Simulation summary

| Crystal | Symmetry | Case | Functional | Remark | Result |
|---|---|---|---|---|---|
| gaseous SeCl(OtBu)⁻ | - | doublet, anion of: (tert-butoxo)chloroselenium | ωB97X-D3(BJ) | - | Se–Cl distance 2.636 Å; Se–O distance 1.871 Å; Cl–Se–O interatomic angle 161 ° |
| m-ZrO2 | - | La at the Zr position neighboring Sc at the Zr position (LaZr–ScZr), charge -1, spin 1/2, about C1 symmetry, nucleus: Zr with 7 O at 2.06 to 2.23 Å, 3.11 Å from the atom with the most spin | DD-PBE0 on HSE06 geometries | this charge is never the stable one; the isotropic part lacks core polarization | axial hyperfine parameter b of ⁹¹Zr (defined by A∥ = a + 2b) 0.22 MHz |
| α-cristobalite SiO2(101) with 4.9 single Si-OH groups per nm² | - | reaction O-Cu(hfac)* + N2H4 → O-Cu(NHNH2)* + Hhfac (co-reactant's ligand exchange; following O-H* + Cu(hfac)2 → O-Cu(hfac)* + Hhfac; the grafted Cu is bonded to one O of the surface), 1.63 nm² surface cell | transition-state theory on HSE06-D3(BJ)//r2SCAN+rVV10 | r2SCAN+rVV10 missed its lab check on barriers; the products lie above the transition state | log10 of the gas-surface reaction rate in s⁻¹ per free site at a reactant gas pressure of 1 Torr and 400 °C -0.6; base-10 logarithm of the rate constant (s⁻¹) at 100 °C, with the adsorbed state as the initial state -9.3; base-10 logarithm of the rate constant (s⁻¹) at 200 °C, with the adsorbed state as the initial state -4.5; base-10 logarithm of the rate constant (s⁻¹) at 300 °C, with the adsorbed state as the initial state -1.4; base-10 logarithm of the rate constant (s⁻¹) at 400 °C, with the adsorbed state as the initial state 0.8 |
| gaseous ZnCl(NEt2) | - | name: chloro(diethylamido)zinc | binary-encounter-Bethe (BEB) theory on G0W0 levels//ωB97X-D3(BJ) | not checked against measurements | total electron-impact ionization cross section at 70 eV 20.0 Å²; total electron-impact ionization cross section at 100 eV 19.7 Å²; total electron-impact ionization cross section at 200 eV 16.1 Å²; total electron-impact ionization cross section at 500 eV 9.80 Å²; total electron-impact ionization cross section at 1000 eV 6.08 Å² |
| amorphous SiOₓ (x = 1.5) containing one interstitial W atom | - | in charge state 0, mean value across supercells | r2SCAN+rVV10 on r2SCAN geometries | not checked against measurements; the glass is a bond-switching model; an electronic state is unsure | diffusion barrier for 10 Å of travel starting at the global-minimum site 3.52 eV |
| Ti-doped Σ19(331)[1-10] symmetric tilt GB of fcc Al | - | solute swapped for an Al atom 1.9 Å from the plane of the boundary, one per 0.87 nm² of boundary area | r2SCAN | this method missed its lab check; may depend on the cell's size | dopant or impurity segregation energy, bulk Al substitutional site as zero (negative if trapped) 0.16 eV |
| bare anatase TiO2(001) | - | etch step *Ti + *OH + HCl(g) → *Ti-Cl + H2O(g) (HCl turning OH into H2O; once the site has reacted with 1 HCl), 1.28 nm² cell | r2SCAN+rVV10 | not checked against measurements; other bonds change too; the surface is metastable, as it has a lower form | ΔE from separated reactants to adsorbed products, prior to desorption -2.14 eV |
| amorphous indium gallium zinc oxide with an atomic ratio of In:Ga:Zn = 1:3:2 | - | O atom (neighbours Zn at 1.93 Å (which has 4 O), Zn at 1.96 Å (4 O), Ga at 2.00 Å (5 O), Ga at 2.08 Å (5 O); 2.51 Å from the defect) at interstitial H (charge -1; as H on metal; nearest metals Ga at 1.6 Å, Zn at 2.3 Å, Zn at 2.4 Å, Ga at 2.7 Å and Zn at 3.1 Å) | LAK ΔSCF on r2SCAN geometries | not checked against measurements; a learned potential made the glass; usually not the lowest form at this charge; without the cell's charged background, about 0.2 eV higher per unit of positive charge | O 1s BE shift vs. mean O BE of the defect-free film -0.42 eV |
| HCOOH adsorbed on Ir(111) precovered with 1.9 hfac per nm² | - | 1.61 nm² cell, hfac: hexafluoroacetylacetonate | r2SCAN+rVV10//rev-vdW-DF2 | the same calculation in rev-vdW-DF2 missed its lab check on clean surfaces; the clean surface's cell may differ in width | weakening of adsorption relative to the clean surface (positive if weaker) -0.05 eV |
| reaction Mo(N(CH3)2)4(NH2)* + H* → Mo(N(CH3)2)3(NH2)* + HN(CH3)2* on Mo/N-terminated β-Mo2N(001) | - | - | optB88-vdW//rev-vdW-DF2 | the same calculation in rev-vdW-DF2 missed its lab check | activation barrier with respect to the separately adsorbed reactants 1.12 eV |
| tetragonal (P42/nmc) Hf0.5Zr0.5O2 with Y on 12.5% of the cation sites and Mo on 6.25% of the cation sites | - | stress-free, one quasi-random Hf13Zr13Y4Mo2O64 cell | LDA | not checked against measurements; the tetragonal cell is distorted, and is tetragonal only on average | theoretical band-gap energy (counting any defect levels) 2.28 eV |
| hydroxylated α-Al2O3(0001), with 15.3 bridging OH per nm² | - | C atom (in a molecule with no bond to the surface; bonded to 3 H and C; one of 6 alike) of intact adsorbed SiH2(NHtBu)2, coverage 0.73 per nm² | r2SCAN ΔSCF on r2SCAN+rVV10 geometries | its lab check passed, but had no case like this | C 1s binding energy (referenced to the vacuum level of the adsorbate-free surface, calibrated to one measured line) 289.42 eV |
| CCHCHC on O/Rh(211) at an O precoverage of 5.6 atoms/nm² | - | surface cell area 1.07 nm² | rev-vdW-DF2 | the layer rearranges into a higher form than its reference, and a lower one may exist; the search may have missed a lower arrangement of the layer | shortest C–Rh bond length between adsorbate and surface 1.99 Å; longest C-C bond length in the adsorbate 1.45 Å; length of the C–H bond in the adsorbed state 1.09 Å |
| CoSi2(111) (Si/Co/Si trilayer termination) + 3.6 Br/nm² (adsorbed on the bare surface) | - | 1.10 nm² surface cell | r2SCAN+rVV10 | - | electron work function 4.84 eV; work-function difference, modified minus unmodified surface -0.49 eV |
| Co monomer on Ta(110) with a quarter of the first-layer atoms replaced by Ni | - | - | RPBE | the same calculation in r2SCAN+rVV10 missed its lab check on metal adatoms; a lower site may have been missed; the adatom is metastable, as it's lower once it enters or rearranges the surface; the adatom is partly embedded, or the surface buckles under it; functionals disagree on its spin; the added element's arrangement is assumed | ΔE_ads from the free atom (negative = exothermic) -4.096 eV |
| HfCp(NMe2)3 adsorbed on bare θ-TaN(0001), ending in Ta | - | adsorbed without dissociation, 1.12/nm² | rev-vdW-DF2 | the same calculation in r2SCAN+rVV10 missed its lab check; partly dissociated, with a bond stretched by over 18%; the surface is metastable, as it has a lower form | adsorption energy E_ads (negative = exothermic) -3.86 eV |
| a-InGaO (In:Ga = 1:5) | - | Ga atom (bonded to 6 O; 3.74 Å from the defect) at interstitial H (charge -1; as H on metal; nearest metals Ga at 1.7 Å, In at 1.8 Å, Ga at 2.3 Å, In at 2.8 Å and Ga at 3.6 Å) | r2SCAN | such values missed their lab check; a learned potential made the glass; usually not the lowest form at this charge | ⁷¹Ga quadrupole coupling C_Q (eQV_zz/h) 8.2 MHz; quadrupolar asymmetry parameter η_Q 0.77 |
| Ti5Si3 | P6_3/mcm | dissolved Be, chemical-potential range limited by precipitation of the pure elements or by vacancies forming spontaneously, without other compounds as competing phases | optB86b-vdW on r2SCAN geometries | the same calculation in r2SCAN missed its lab check; this route is in doubt | equilibrium activation energy for diffusion by the Ti vacancy mechanism, relative to its most stable site (Ti-rich limit) 6.98 eV; activation energy for Ti-vacancy-mediated diffusion at equilibrium under Si-rich conditions, referenced to the most stable site 3.90 eV |
| amorphous-phase HfOF2 | - | ligand transfer F* + Al(CH3)3 → CH3* + AlF(CH3)2, which hands CH3 to a top Hf atom (originally bonded to 6 F), 1.39 nm² surface cell | r2SCAN+rVV10 | this method missed its lab check on barriers; a higher saddle may lie on the way; one site of one small amorphous model; the barrier may be largely the molecule's release from another site | E(TS) − E(adsorbed state) 0.48 eV; E_TS relative to the separated reactants -0.98 eV; reverse activation barrier relative to the adsorbed products 0.83 eV |
| gaseous AlCpH | - | name: (cyclopentadienyl)hydridoaluminium | binary-encounter-Bethe (BEB) theory on G0W0 levels//ωB97X-D3(BJ) | not checked against measurements | electron kinetic energy at the ionisation cross-section peak (E_peak) 64 eV |
| solid Co(C9H18N)4 (C9H18N has SMILES CC(C)(C)C(=[N-])C(C)(C)C) | - | molecular solid, P-1, 2 f.u. per primitive cell | PBE0-D4//rev-vdW-DF2 | the same calculation in rev-vdW-DF2 missed its lab check on differences between like compounds; the functionals differ unusually, so an electronic state is unsure | ΔE_sub (static, no vibrations) 121.8 kJ mol⁻¹; sublimation enthalpy at 298 K from the static energy with a −2RT correction 116.8 kJ mol⁻¹; D4 dispersion contribution to the static sublimation energy 163.7 kJ mol⁻¹ |
| (110) facet of MgF2 | - | ligand transfer F* + SiCl(CH3)3 → Cl* + SiF(CH3)3, which hands Cl to a top Mg atom (originally bonded to 5 F), 1.58 nm² surface cell | r2SCAN+rVV10 | not checked against measurements; the ligand ends on another atom | reaction energy from the most strongly bound state found to the separated products 1.41 eV |
| cubic AlAs | - | antisite Al on the As sublattice (AlAs), charge +4, atom: As with 5 Al at 2.47 to 2.64 Å, 2.6 Å from the defect | r2SCAN ΔSCF | such values missed their lab check; one k-point can split like atoms by about 0.3 eV | initial-state component of the arsenic 3d XPS chemical shift, referenced to the defect-free host 1.82 eV |
| a-InGaO (In:Ga = 1:2) | - | O atom (neighbours Ga at 1.88 Å (which has 4 O), Ga at 2.01 Å (5 O), In at 2.16 Å (5 O), In at 2.45 Å (5 O); 1.63 Å from the defect) at an O vacancy (charge +2; the missing O was bonded to 2 In and 1 Ga; nearest metals In at 2.1 Å, Ga at 2.2 Å, In at 2.5 Å, In at 2.9 Å and In at 3.1 Å), 1 eV broadening, energies calibrated against the measured ZnO peak | r2SCAN with half a core hole | not checked against measurements; a learned potential made the glass; includes a lasting rearrangement of the glass | O K-edge peak absorption cross section (single peak) 1.31 Mb |
| Co | Fm-3m | Mn-O pair (Mn on Co's site and interstitial O), 1.84 Å pair in a 108-site cell, 3 host atoms common to both first shells, O–Co coordination number 3 | RPBE on rescaled r2SCAN geometries | not checked against measurements | pair binding energy (positive when binding is favorable) -0.372 eV |
| (Sc, P):Hf0.5Zr0.5O2, antipolar orthorhombic Pbca, Sc/(all cations) = 3.12%, P/(all cations) = 3.12% | - | stress-free, Hf15Zr15ScPO64 SQS supercell, one configuration | PBEsol | not checked against measurements | shortest pseudocubic lattice parameter 5.004 Å; b_pc (a_pc ≤ b_pc ≤ c_pc) 5.073 Å; longest pseudocubic lattice parameter 5.243 Å |
| a-InGaZnO4 surface at a coverage of 6.9 OH/nm² | - | band of the Si-N stretch of NH bonded to C and Si (mixed with the rock of SiH2 bonded to N and O; one mode per cell) at the reacting site before the step O-SiH2(NHtBu)* + H2O → O-SiH2(OH)* + tBuNH2 (earlier: SiH2(NHtBu)2 binds at O-H and loses NHtBu as tBuNH2), cell area 1.2 nm² | PBEsol | not checked against measurements; one small patch, and a learned potential made the glass | surface-normal component of the infrared intensity per cell 3.9 km/mol |
| amorphous phase of SrTiO3 | - | reaction Sr-O + HCl → Sr-Cl + H-O of one molecule with one Sr-O bond, d(Sr–O) = 2.44 Å, bond selected for a low-lying product, attacked Sr 7-fold coordinated by O, leaving O bonded to 1 Ti and 3 Sr, angles 100°, 105°, 111° to the bond | r2SCAN+rVV10 | this method missed its lab check on reaction energies; a learned potential made the glass; other bonds change too; the search is unsure in glasses with a metal; the molecule splits at another bond first; the attacked bond doesn't fully break | Gibbs energy of reaction Δ_rG (25 °C, all partial pressures 1 bar) -1.51 eV; Gibbs energy of reaction Δ_rG (400 °C, all partial pressures 1 bar) -0.93 eV; Gibbs energy of reaction Δ_rG (900 °C, all partial pressures 1 bar) -0.20 eV |
| the reaction CH2OH* → CHOH* + H* on Al/Cu-terminated η2-CuAl(001) (axes b < c < a) | - | - | harmonic transition-state theory on rev-vdW-DF2 | this method missed its lab check on barriers | log₁₀ of the forward rate constant k_f (s⁻¹) at 200 °C -3.2; log₁₀ of the forward rate constant k_f (s⁻¹) at 300 °C -0.2; log₁₀ of the forward rate constant k_f (s⁻¹) at 400 °C 1.9; lg(k_rev/s⁻¹) at 300 °C, site-normalised, unit coverages 5.9 |
| single In atom adsorbed on clean RuO2(110) | - | adsorbed without reacting with the surface | RPBE | the same calculation in r2SCAN+rVV10 missed its lab check; the slab's magnetism may be an artefact | binding energy relative to the free atom (positive = bound) 2.58 eV |
| O/TiN(111) (1 ML in bulk-continuation N sites, 1/3 of the O present as OH) | - | Cl atom (bonded to Ta, and to Ti of the surface) of intact adsorbed TaCl5, areal coverage of 1.08 per square nanometer | r2SCAN ΔSCF on r2SCAN+rVV10 geometries | not checked against measurements; an idealized termination; a bond of the surface opens | ΔE_B(Cl 2p3/2) + Φ(adsorbate-free surface), relative to the average over 5 Cl bonded to Ta in gaseous TaCl5 -2.90 eV; initial-state part of the Cl 2p3/2 shift (relative to Cl bonded to Ta in gaseous TaCl5, a mean over 5 such atoms, after adding the adsorbate-free surface's work function) -0.90 eV; final-state (screening) part of the Cl 2p3/2 shift (relative to Cl bonded to Ta in gaseous TaCl5, a mean over 5 such atoms, after adding the adsorbate-free surface's work function) -2.00 eV |
| clean Mo(110) | - | band of the C-H stretch of CH bonded to two C, Mo and Pt (mixed with the C-H stretch of CH bonded to two C and three Mo; one mode per cell) at the reacting site after the step Pt(MeCp)Me3 → Pt(MeCp)Me2* + Me*, cell area 1.1 nm² | PBEsol | other bonds also changed, which the equation doesn't show; the product may have lower forms | ⟨d⟩ of the stretching bonds 1.106 Å |